When a substitutional iron impurity at the iridium site (FeIr) in Al₄CoIr₂La (R-3m) (1/8 substitution) is calculated with PBEsol, the density of states N(E) averaged over approximately EF ± 0.4 eV is 0.507 states/eV per atom.
When Al₂Zr₃O (P4₁32) is calculated with WC, the density of states N(E) averaged over approximately EF ± 0.4 eV is 0.511 states/eV per atom.
We ran PBEsol on a substitutional lead impurity at the indium site (PbIn) (6-fold site) in BiIn₂Se₄ (Imma) (1/8 substitution) and found that its density of states N(E) averaged over approximately EF ± 0.4 eV is 0.202 states/eV per atom.
When AlNb₄C₃ MAX phase is calculated with BLYP, the density of states N(E) averaged over approximately EF ± 0.4 eV is 0.318 states/eV per atom.
When a substitutional platinum impurity at the copper site (PtCu) in CuNi₂Ru (Cm) (1/9 substitution) is calculated with GAM, the density of states N(E) averaged over approximately EF ± 0.4 eV is 1.328 states/eV per atom, the spin polarization near the Fermi level is -32.73 % and the largest atomic spin magnetic moment is 0.720 μB.
When a neutral cobalt vacancy (VCo) (site 1 of 4) in Co₈NbTi₃ (Cm) (36-atom supercell) is calculated with HSE06, the density of states N(E) averaged over approximately EF ± 0.4 eV is 0.787 states/eV per atom.
When SrCu2O3 (Cmmm) is calculated with BEEF-vdW, the density of states N(E) averaged over approximately EF ± 0.4 eV is 0.309 states/eV per atom.
We ran optPBE-vdW on a neutral cobalt vacancy (VCo) in AlGaCo₂Fe₂Mn₂ (P-4m2) (32-atom supercell) (remark: doubtful) and found that its density of states N(E) averaged over approximately EF ± 0.4 eV is 0.846 states/eV per atom, its spin polarization near the Fermi level is 70.45 %, its cell spin magnetic moment is 21.07 μB and its largest atomic spin magnetic moment is 2.548 μB.